DFT results

Task: estimate the DFT (PBE) result for ZrTi$_{2}$B$_{2}$O [Cmmm, no. 65].
Answer: formation energy per atom -1.45 eV per atom

Task: estimate the r2SCAN+rVV10 result for MnO(OH)2 [P1].
Answer: formation energy per atom -1.54 eV per atom

Q: What does DFT (r2SCAN) give for BaGdScO$_{4}$ [P4/nmm, no. 129]?
A: The formation energy per atom is -3.51 eV per atom.

Task: estimate the r2SCAN+rVV10 result for CsPdF$_{6}$ [R$\bar{3}$, no. 148].
Answer: formation energy per atom -1.83 eV per atom

Q: What does DFT (r2SCAN) give for SrAlO(BO3) [Pnma]?
A: The formation energy per atom is -3.10 eV per atom.

Task: estimate the DFT (r2SCAN) result for Li7TmPt2 [P6/mmm].
Answer: formation energy per atom -0.37 eV per atom

Task: estimate the r2SCAN+U result for La2Ga2VO7Br [P4bm].
Answer: formation energy per atom -2.65 eV per atom

Task: estimate the r2SCAN+U result for KCrCl$_{2}$ [I4/mcm, no. 140].
Answer: formation energy per atom -1.37 eV per atom

Q: What does DFT (r2SCAN) give for Na$_{2}$RuNbO$_{6}$ [P2$_{1}$/c, no. 14]?
A: The formation energy per atom is -2.06 eV per atom.

Q: What does DFT (PBE) give for NaBrF$_{2}$ [I$\bar{4}$m2, no. 119]?
A: The formation energy per atom is -1.66 eV per atom.

Q: What does r2SCAN+U give for Fe2(SO4)2(OH)·H2O [P1]?
A: The formation energy per atom is -1.50 eV per atom.

Task: estimate the r2SCAN+D4 result for C$_{3}$HN$_{2}$Br$_{2}$ [P$\bar{1}$, no. 2] (spin-unpolarized).
Answer: formation energy per atom 0.26 eV per atom